At the GGA-PBE level, alpha-CsSnI3 (Pm-3m) (+1.6% uniaxial strain along [001], other dimensions held) shows an elastic strain energy of 1.347 meV atom⁻¹ and a σ (uniaxial, tension positive) of 0.518 GPa.
According to GGA-PBEsol, Si3Ge3N8 (R3) (+1.5% uniaxial strain along [0001]) has an elastic strain energy of 2.750 meV atom⁻¹ and a σ (uniaxial, tension positive) of 6.028 GPa.
At the PET-OMAD-S (machine-learned potential) level, Cd₄S₃Se (No. 12) ((001) biaxial strain, ε = -0.5%) shows an elastic strain energy of 0.431 meV atom⁻¹ and a mean in-plane stress σ∥ (positive = tensile) of -0.677 GPa.
At the MACE-MPA-0 (machine-learned potential) level, Bi₂RuFeO₆ (No. 146) ((0001) biaxial strain, ε = +0.8%) shows an elastic strain energy of -2.036 meV atom⁻¹ and a mean in-plane stress σ∥ (positive = tensile) of -0.046 GPa.
At the PET-MAD-S 1.6 (machine-learned potential) level, ZrTiSi₄ (No. 38) ((001) biaxial strain, ε = -0.5%) shows an elastic strain energy of 0.714 meV atom⁻¹ and a mean in-plane stress σ∥ (positive = tensile) of -1.500 GPa.
At the GGA-PBEsol level, In2GaAlO6 (Cm) (+4.5% shear strain between [001] and [010]) shows an elastic strain energy of 2.432 meV atom⁻¹ and a shear stress τ of 1.489 GPa.
According to PET-OMat-S (machine-learned potential), CoB (cobalt monoboride) (No. 63) (uniaxial strain ε = -1.2% along [100]) has an elastic strain energy of 0.807 meV atom⁻¹ and a σ (uniaxial, tension positive) of -2.727 GPa.
According to PET-OMat-S (machine-learned potential), Ti₄CN₃ (No. 221) (uniaxial strain ε = -1% along [110]) has an elastic strain energy of 1.282 meV atom⁻¹ and a σ (uniaxial, tension positive) of -4.233 GPa.
According to PET-OMAD-S (machine-learned potential), rhombohedral Al4C3 (R-3m) (+2% uniaxial strain along [0001]) has an elastic strain energy of 4.652 meV atom⁻¹ and a σ (uniaxial, tension positive) of 6.358 GPa.
At the SevenNet-0 (machine-learned potential) level, Fe₂NiNO (No. 107) ((100) biaxial strain, ε = -2.4%) shows an elastic strain energy of 22.14 meV atom⁻¹ and a mean in-plane stress σ∥ (positive = tensile) of -15.24 GPa.
According to GGA-PBE, FeSi-type manganese monosilicide (+3% [110] uniaxial strain, lateral dimensions fixed) (remark: doubtful) has an elastic strain energy of 11.55 meV atom⁻¹.
At the GGA-PBE level, KSbSe₂ (No. 13) ((100) biaxial strain, ε = -3%) shows an elastic strain energy of 5.463 meV atom⁻¹ and a mean in-plane stress σ∥ (positive = tensile) of -0.860 GPa.
According to GGA-PBE, SnGeSi10 (Cm) (+0.75% shear strain between [001] and [010]) has an elastic strain energy of 0.220 meV atom⁻¹ and a shear stress τ of 0.433 GPa.
At the SevenNet-0 (machine-learned potential) level, Sr₂HfRuO₆ (No. 123) ((100) biaxial strain, ε = -1.6%) shows an elastic strain energy of 5.567 meV atom⁻¹ and a mean in-plane stress σ∥ (positive = tensile) of -4.221 GPa.
At the PET-OMAD-S (machine-learned potential) level, Sn₄Ge₃Si₅ (No. 8) ((010) biaxial strain, ε = +2%) shows an elastic strain energy of 7.238 meV atom⁻¹ and a mean in-plane stress σ∥ (positive = tensile) of 2.043 GPa.
According to GGA-PBE, CrAlB₃ (No. 8) ((001) biaxial strain, ε = -3%) has an elastic strain energy of 27.10 meV atom⁻¹ and a mean in-plane stress σ∥ (positive = tensile) of -16.59 GPa.
According to PBEsol+D3, AlCl₃ (aluminum chloride) (No. 12) (uniaxial strain ε = +0.5% along [010]) has an elastic strain energy of 0.119 meV atom⁻¹ and a σ (uniaxial, tension positive) of 0.361 GPa.
According to PBEsol+D3(BJ), Ga₂TeSe (No. 164) ((0001) biaxial strain, ε = +1.2%) has an elastic strain energy of 2.713 meV atom⁻¹ and a mean in-plane stress σ∥ (positive = tensile) of 1.111 GPa.
At the PBEsol+D3(BJ) level, Bi₂S₃ (bismuth sulfide) (No. 166) (uniaxial strain ε = -1% along [11-20]) shows an elastic strain energy of 0.559 meV atom⁻¹ and a σ (uniaxial, tension positive) of -0.748 GPa.
According to GFN1-xTB (tight binding), SnGeSi₆ (No. 8) ((010) biaxial strain, ε = +1.6%) has an elastic strain energy of 5.521 meV atom⁻¹ and a mean in-plane stress σ∥ (positive = tensile) of 2.321 GPa.
At the PET-MAD-S 1.6 (machine-learned potential) level, a sheet of Tl4O3 (+1% biaxial strain in its plane) shows an elastic strain energy of 0.616 meV atom⁻¹ and an average in-plane stress σ2D (+ tensile, − compressive) of 0.506 N/m.
At the PET-OMat-S (machine-learned potential) level, Mo2CoS4 (C2/m) (+1% biaxial strain in the (010) plane) shows an elastic strain energy of 1.889 meV atom⁻¹ and a mean in-plane stress σ∥ (positive = tensile) of 1.960 GPa.
At the PET-MAD-S 1.6+D3(BJ) (machine-learned potential) level, tetragonal cesium lead iodide ((001) biaxial strain, ε = +1%) shows an elastic strain energy of 0.980 meV atom⁻¹ and a mean in-plane stress σ∥ (positive = tensile) of 0.317 GPa.
According to GGA-PBEsol, Ta3WMo3 (R3m) (-1.5% biaxial strain in the (0001) plane) has an elastic strain energy of 8.632 meV atom⁻¹ and a mean in-plane stress σ∥ (positive = tensile) of -5.332 GPa.